Simulation summary

[LAK ΔSCF on r2SCAN geometries] amorphous Ga-Zn-O with Ga:Zn = 1:1, O atom (of a hydroxyl; neighbours Ga at 1.90 Å (which has 4 O), Zn at 2.14 Å (4 O), Zn at 2.33 Å (4 O); H at 0.989 Å; 0.99 Å from the defect) at interstitial H (charge +1; as a hydroxyl; nearest metals Ga at 2.4 Å, Ga at 2.6 Å, Zn at 2.6 Å, Zn at 2.6 Å and Zn at 2.6 Å) (remark: a learned potential made the glass; includes a lasting rearrangement of the glass; without the cell's charged background, about 0.2 eV higher per unit of positive charge): O 1s core-level binding energy shift relative to the O average in the defect-free film = 1.25 eV